{"compound": "amorphous SiO2 surface with an OH density of 4.1 nm⁻²", "system": "reaction O-H* + Ta(NMe2)5 → O-Ta(NMe2)4* + HNMe2 (Ta(NMe2)5 = pentakis(dimethylamido)tantalum) at a full inhibitor layer of bis(dimethylamino)dimethylsilane (bound by SiMe2(NMe2)2 + H* → SiC4H12N* + C2H7N; 2.1 per nm²), less one molecule per cell,, A = 1.45 nm², P = 10 Pa", "method": "transition-state theory on rev-vdW-DF2//r²SCAN+rVV10", "remark": "not checked against measurements; one patch of a glass that a learned potential made; the reference layer relaxed to a lower form; the slab has a lower form; with estimated vibrations", "log10(r_net / s⁻¹) per site at 150 °C, competing reactions neglected": 1.2, "log10(r_net / s⁻¹) per site at 250 °C, competing reactions neglected": 0.7, "log10(r_net / s⁻¹) per site at 350 °C, competing reactions neglected": 0.0}
{"compound": "W(110) (clean surface)", "system": "reaction Ru(PhEt)(Et-chd) → C16H21Ru* + H* (by C-H scission; Ru(PhEt)(Et-chd) = (1-ethyl-1,4-cyclohexadiene)(ethylbenzene)ruthenium), A = 1.13 nm², P = 10 Pa", "method": "transition-state theory on optB88-vdW//r²SCAN+rVV10", "remark": "r2SCAN+rVV10 missed its lab check on sticking probabilities; crowded by its periodic images; the adsorbed molecule has a nearly broken bond", "log10(r_net / s⁻¹) per site at 150 °C, competing reactions neglected": 4.2, "log10(r_net / s⁻¹) per site at 250 °C, competing reactions neglected": 4.1, "log10(r_net / s⁻¹) per site at 350 °C, competing reactions neglected": 4.1, "log10(r_net / s⁻¹) per site at 450 °C, competing reactions neglected": 4.0}
{"compound": "NH2/NH-terminated amorphous Si3N4 (4.3 NH2/nm², 4.3 NH/nm²)", "system": "reaction N-H* + Ru(tmm)(CO)3 → N-Ru(CO)3(tmm·H)* (Ru(tmm)(CO)3 = tricarbonyl(trimethylenemethane)ruthenium) at a full inhibitor layer of butanal (bound by butanal → C4H8O*; 0.9 per nm²), A = 1.16 nm², P = 10 Pa", "method": "transition-state theory on rev-vdW-DF2//r²SCAN+rVV10", "remark": "not checked against measurements; from a constrained structure, not a true saddle; its edge-sharing tetrahedra may be unusually reactive; one patch of a glass that a learned potential made; the product can fall back, so it assumes a further step that takes 1 s; the slab has a lower form; the true top may be higher; with estimated vibrations", "log10(r_net / s⁻¹) per site at 150 °C, competing reactions neglected": -11.6, "log10(r_net / s⁻¹) per site at 250 °C, competing reactions neglected": -12.0, "log10(r_net / s⁻¹) per site at 350 °C, competing reactions neglected": -12.2}
{"compound": "clean amorphous Al2O3", "system": "reaction [C4H12NSi]* + Hf(NMe2)4 → NMe2* + [C4H12NSi]Hf(NMe2)3* (Hf(NMe2)4 = tetrakis(dimethylamido)hafnium) at a full inhibitor layer of (dimethylamino)trimethylsilane (bound by SiMe3(NMe2) → SiC4H12N* + CH3*; 0.9 per nm²), A = 1.11 nm², P = 10 Pa", "method": "transition-state theory on ωB97M-V//r²SCAN+rVV10", "remark": "not checked against measurements; a higher saddle may lie on the way; an unconfirmed saddle; one patch of a glass that a learned potential made; the product can fall back, so it assumes a further step that takes 1 s; with estimated vibrations", "log10(r_net / s⁻¹) per site at 150 °C, competing reactions neglected": -4.0, "log10(r_net / s⁻¹) per site at 250 °C, competing reactions neglected": -5.5, "log10(r_net / s⁻¹) per site at 350 °C, competing reactions neglected": -7.4}